Computed values

r2SCAN meta-GGA predicts that TaCuS2 (P63mc, hexagonal) has a density of states N(E) averaged over approximately EF ± 0.2 eV of 0.026 states/eV per atom.

DFT (PBE) predicts that NaScAl4 (Pm, monoclinic) has a density of states N(E) averaged over approximately EF ± 0.2 eV of 0.489 states/eV per atom.

DFT (PBEsol) gives Nb2Ir3Co3 (P-4m2, tetragonal) a density of states N(E) averaged over approximately EF ± 0.2 eV of 0.651 states/eV per atom.

r2SCAN meta-GGA predicts that a sheet of VSe2 (on the lattice of VS2) (remark: doubtful) has a density of states N(E) averaged over approximately EF ± 0.2 eV of 0.723 states/eV per atom.

DFT-LDA predicts that KTiPCl (R3m, rhombohedral) (remark: doubtful) has a density of states N(E) averaged over approximately EF ± 0.2 eV of 0.596 states/eV per atom and a spin polarization near EF of 58.06 %.

rev-vdW-DF2 gives AlBNAs (Cm, monoclinic) (fixed AlBNP cell) a density of states N(E) averaged over approximately EF ± 0.2 eV of 0.122 states/eV per atom.

PW91 predicts that TaNbCN (P3m1, trigonal) has a density of states N(E) averaged over approximately EF ± 0.2 eV of 0.623 states/eV per atom.

vdW-DF gives Ti3Nb3C4 (P-3m1, trigonal) a density of states N(E) averaged over approximately EF ± 0.2 eV of 0.476 states/eV per atom.

r2SCAN meta-GGA predicts that Na2PbSnO4 (P-6m2, hexagonal) has a density of states N(E) averaged over approximately EF ± 0.2 eV of 0.080 states/eV per atom.

PBEsol+SOC predicts that alpha-Ta (+4.5% (110) biaxial strain) has a density of states N(E) averaged over approximately EF ± 0.2 eV of 1.511 states/eV per atom and a mean magnitude of the group velocity on the Fermi surface of 5.255 10⁵ m/s.

PW91 gives TaNi3 (I4/mmm, tetragonal) (fixed TaPd3 cell) a density of states N(E) averaged over approximately EF ± 0.2 eV of 0.489 states/eV per atom, a mean magnitude of the group velocity on the Fermi surface of 3.642 10⁵ m/s and a maximum local spin moment of 0.000 μB.

DFT-LDA gives NiAl2 (P-3m1) a density of states N(E) averaged over approximately EF ± 0.2 eV of 0.404 states/eV per atom and a mean magnitude of the group velocity on the Fermi surface of 6.035 10⁵ m/s.

PBE+D3(BJ) predicts that AuBi3 (P4/mmm, tetragonal) (1 GPa) has a density of states N(E) averaged over approximately EF ± 0.2 eV of 0.462 states/eV per atom and a mean magnitude of the group velocity on the Fermi surface of 10.97 10⁵ m/s.

r2SCAN meta-GGA predicts that Zr2Rh4AlBi (R-3m) has a density of states N(E) averaged over approximately EF ± 0.2 eV of 0.367 states/eV per atom.

DFT (PBE) gives Cs2LiGaI6 (P4/mmm, tetragonal) a density of states N(E) averaged over approximately EF ± 0.2 eV of 0.258 states/eV per atom.

DFT (PBE) predicts that NbMo (Cmmm, orthorhombic) has a density of states N(E) averaged over approximately EF ± 0.2 eV of 0.636 states/eV per atom and a mean magnitude of the group velocity on the Fermi surface of 7.539 10⁵ m/s.

r2SCAN meta-GGA gives MnV (P-6m2, hexagonal) a density of states N(E) averaged over approximately EF ± 0.2 eV of 1.226 states/eV per atom, a mean magnitude of the group velocity on the Fermi surface of 3.220 10⁵ m/s, a spin polarization near EF of -8.44 % and a maximum local spin moment of 2.734 μB.

DFT (PBEsol) gives Cd3SSe2 (P-3m1, trigonal) (remark: doubtful) a density of states N(E) averaged over approximately EF ± 0.2 eV of 0.147 states/eV per atom.

revPBE gives NbWO4 (Cmmm, orthorhombic) a density of states N(E) averaged over approximately EF ± 0.2 eV of 0.490 states/eV per atom.

DFT (PBEsol) gives La2FeAlO6 (P4/mmm, tetragonal) a density of states N(E) averaged over approximately EF ± 0.2 eV of 0.259 states/eV per atom and a spin polarization near EF of -58.06 %.

DFT (PBE) predicts that δ-Al3Ni2 (uniaxial strain ε = +1.6% along [0001]) has a density of states N(E) averaged over approximately EF ± 0.2 eV of 0.271 states/eV per atom, a ΔE vs. the undeformed cell of 2.898 meV atom⁻¹ and a uniaxial normal stress (compression negative) of 4.076 GPa.

r2SCAN+rVV10 predicts that CuPdNiIn (F-43m, cubic) has a density of states N(E) averaged over approximately EF ± 0.2 eV of 0.521 states/eV per atom and a mean magnitude of the group velocity on the Fermi surface of 6.153 10⁵ m/s.

WC predicts that Co2Pt2PdNi (C2/m, monoclinic) has a density of states N(E) averaged over approximately EF ± 0.2 eV of 1.100 states/eV per atom, a spin polarization near EF of -58.49 % and a maximum local spin moment of 1.964 μB.

DFT (PBEsol) gives AgIn (P-3m1, trigonal) (+2% (0001) biaxial strain) (remark: doubtful: the k-mesh, or the interpolation on it, may be too coarse) a density of states N(E) averaged over approximately EF ± 0.2 eV of 0.357 states/eV per atom and a mean magnitude of the group velocity on the Fermi surface of 9.561 10⁵ m/s.